{"formula": "the reaction Ru(CH2CHCHCH2)(PhEt)* → Ru(CH2CHCHCH)(PhEt)* + H* on Ru(0001) precovered with 7.5 O per nm²", "case": "1.59 nm² cell, PhEt: ethylbenzene", "xc": "harmonic transition-state theory on optB88-vdW//rev-vdW-DF2", "remark": "the same calculation in rev-vdW-DF2 missed its lab check on clean surfaces' barriers; the barrier may be far too high, as the path may not begin at the reactant's lowest pose; may be too fast, as any rise to the separated fragments isn't counted", "log10 of the reactive sticking coefficient at 300 °C, neglecting site blocking by the layer": 0.0}